## the reaction Al(CH3)2ClF* → Al(CH3)2Cl* + F* on Al-terminated Al3Ti(110)
rev-vdW-DF2 results
remark: this method puts whole depositions too far uphill; an adsorbate has partly split
energy change of the surface reaction, each species adsorbed on its own: 0.57 eV

## wurtzite Zn0.67Mg0.33O(0001) film sandwiched between two Pt(111) electrodes under short-circuit boundary conditions, 8 cation planes thick, ordered alloy with zigzag chains of the rarer cation, fcc Pt strained to fit the film, abrupt single-domain model
RPBE on r2SCAN+rVV10 geometries results
remark: the same calculation in r2SCAN+rVV10 missed its lab check; a band edge may be pinned at the Fermi level; includes any change in the interface's bonding
n-type Schottky barrier for P away from the electrode relative to P toward it: -0.56 eV

## the reaction Al(acac)(CH3)2* → Al(acac)(CH3)* + CH3* on Al/Rh-terminated RhAl(110), acac: acetylacetonate
harmonic transition-state theory on RPBE//rev-vdW-DF2 results
remark: the saddle has no imaginary mode on a rigid slab; an earlier saddle may be higher; the reactant is unbound in this method, so this means little
log10 of the forward rate constant in s⁻¹ at 200 °C: 10.0
log10 of the forward rate constant in s⁻¹ at 300 °C: 10.5
log10 of the forward rate constant in s⁻¹ at 400 °C: 10.8

## ZrAu4 in Pnma, r2SCAN structure, axes b < a < c
r2SCAN+SOC results
ballistic-limit conductance per cross-sectional area, current crossing the (111) plane: 0.373 ×10¹⁵ S/m²

## a-InGaZnO4 (low density, 5.24 g/cc), O atom (bonded to 3 Ga; 3.65 Å from the defect) at interstitial H (charge +1; as a hydroxyl; nearest metals Zn at 2.4 Å, In at 2.6 Å, In at 2.9 Å, In at 3.1 Å and Ga at 3.2 Å)
DFT-r2SCAN results
remark: such values missed their lab check; a learned potential made the glass
oxygen-17 quadrupolar coupling C_Q: 6.37 MHz
EFG asymmetry parameter η: 0.17

## amorphous In-Ga-Zn oxide (In:Ga:Zn = 4:2:3), O atom (bonded to 1 In, 1 Ga and 1 Zn; 2.82 Å from the defect) at an O vacancy holding two H (charge +2; as one H on metal and a hydroxyl; the missing O was bonded to 1 In, 1 Ga and 2 Zn; nearest metals Ga at 1.8 Å, Zn at 2.1 Å, In at 2.5 Å, Zn at 2.9 Å and Zn at 3.5 Å)
HSE06 on r2SCAN geometries results
remark: such values missed their lab check; a learned potential made the glass
oxygen-17 quadrupolar coupling C_Q: 5.26 MHz

## gaseous S(NEtMe)2
PBE0-D3(BJ) results
coordination bond length S-N, central atom to ligand: 1.671 Å
IAO net atomic charge on the central sulfur atom: 0.41 e
net atomic charge of the central sulfur atom by Bader partitioning: 0.91 e

## gas-phase dissociative electron attachment e⁻ + SnMe3(NSi2H6) → SnMe2(NSi2H6) + CH3⁻
PBE0-D3(BJ)//ωB97X-D3(BJ) results
remark: not checked against measurements
thermochemical threshold Eth(0 K): 2.95 eV

## c-silicon, fluorine–arsenic complex (F_i–As_Si), charge 0, atom: Si with 1 F at 1.78 Å, 3 Si at 2.37 Å and 1 As at 2.63 Å, 1.8 Å from the defect
PBEsol ΔSCF on r2SCAN geometries results
remark: such values missed their lab check; one k-point can split like atoms by about 0.3 eV; the frozen core may make Si's shifts 10 to 20% too large
Si 2p core-electron binding energy shift (ΔCEBE) relative to the pristine lattice: 0.59 eV

## (0001)-oriented 4H-SiC with all top-layer Si atoms capped 1:1 by H
r2SCAN ΔSCF on r2SCAN+rVV10 geometries results
vacuum-referenced Si 2p3/2 XPS binding energy of the interior component at a depth of roughly 4 Å (calibrated to a single measured peak): 105.63 eV
vacuum-referenced C 1s XPS binding energy of the interior component at a depth of roughly 4 Å (calibrated to a single measured peak): 287.96 eV

## an O vacancy near the interface of SiO2 on 4H-SiC(11-20), 1.7 Å into the amorphous SiO2 from interface 2, at a site bonded to 2 Si
HISS results
remark: one site in one model; one charge is only metastable; the same calculation in HSE06 missed its lab check
E(0/-1) − EV in terms of the 4H-SiC valence band edge: 3.86 eV

## monoclinic hafnia, hydrogen at an interstitial site (H_i), charge 0, spin 1/2, about C1 symmetry, nucleus: O with 3 Hf at 2.05 to 2.14 Å and 1 H at 2.18 Å, 2.18 Å from the atom with the most spin
DFT-HSE06 results
remark: this charge is never the stable one
¹⁷O isotropic hyperfine coupling constant: -17.2 MHz
axial component of the ¹⁷O hyperfine tensor, (A∥ − A_iso)/2: -4.81 MHz
eQV_zz/h at the ¹⁷O nucleus: -0.69 MHz
EFG asymmetry parameter η: 0.29
spin-up minus spin-down electron count in the atom's Voronoi cell: 0.027 electrons
Ns↑ − Ns↓ in the atom's PAW sphere: 0.002 electrons